Computed values

compound, space group, theory, result
Sc2SnC MAX phase, -, "r2SCAN+rVV10, for the best-conducting or the mean polarisation", photon energy for an interband contribution of 1 to the imaginary permittivity (light polarized along the best-conducting direction or polarization-averaged) 0.57 eV; ħω_p of the lowest plasmon (most conductive polarisation or polarisation average) 14.00 eV
1T-titanium disulfide, -, "r2SCAN, for the best-conducting or the mean polarisation", photon energy for an interband contribution of 1 to the imaginary permittivity (light polarized along the best-conducting direction or polarization-averaged) 0.53 eV
NaLi3N, "P3m1, No. 156", "r2SCAN+rVV10, for the best-conducting or the mean polarisation", photon energy for an interband contribution of 1 to the imaginary permittivity (light polarized along the best-conducting direction or polarization-averaged) 1.40 eV; ħω_p of the lowest plasmon (most conductive polarisation or polarisation average) 1.55 eV
SrCaPb, "P63/mmc, No. 194", "r2SCAN, for the best-conducting or the mean polarisation", photon energy for an interband contribution of 1 to the imaginary permittivity (light polarized along the best-conducting direction or polarization-averaged) 0.52 eV